DFT results

HSE06 gives the Ca–Fe complex (Ca_Ga–Fe_Ga) in wurtzite gallium(III) nitride (P63mc) a binding energy Eb (positive means attraction) for Ca_Ga• + Fe_Ga× -> (Ca_Ga–Fe_Ga)• of 0.44 eV, a binding energy Eb (positive means attraction) for Ca_Ga× + Fe_Ga× -> (Ca_Ga–Fe_Ga)× of 0.38 eV and a binding energy Eb (positive means attraction) for Ca_Ga′ + Fe_Ga× -> (Ca_Ga–Fe_Ga)′ of 0.11 eV.

r2SCAN predicts that ScNbIr2Sb2 (001) (Pmn21) (half a plane of Ir termination above Ir and NbSb, from the bulk band edges) has a valence band maximum below the vacuum level of 4.21 eV.

r2SCAN with HSE06 band edges predicts that Nd incorporated on the Hg sublattice (Nd_Hg) in AgHg2AlS4 (I-42m) (remark: 4f levels left out) has a (1+/0) donor level above the valence band of 1.56 eV and a donor ionization energy (1+/0) of 0.01 eV.

r2SCAN with HSE06 band edges predicts that O incorporated on the P sublattice (O_P) in Cd2GeP4 (Pnma) (4c lattice site at (0.1, 0.25, 0.96) in reduced coordinates) has a ZPL (h⁺ capture at q = 0) of 0.69 eV, a reorganization energy for hole capture by the q = 0 defect of 0.26 eV, a mean phonon energy ħω for hole capture at q = 0 of 18 meV, a Huang–Rhys factor S (lower bound, hole capture, q = 0) of 14.7, a classical barrier for nonradiative hole capture in charge state 0 of 0.17 eV and a PL peak position for radiative hole capture by the 0 charge state of 0.43 eV.